inward diffusion of N at the Al/Ru-terminated RuAl(110) surface, the most weakly bound atom of an adsorbed layer of 5.3 N atoms/nm² (4 per cell), with the others left on the surface, from its most stable site up to 2.15 Å deep to that 2.15 to 4.3 Å deep | rev-vdW-DF2 (remark: not checked against measurements; not the effective barrier, as the route passes a lower minimum that would trap the atom) | energy of the saddle point relative to the starting site, without zero-point energy 1.97 eV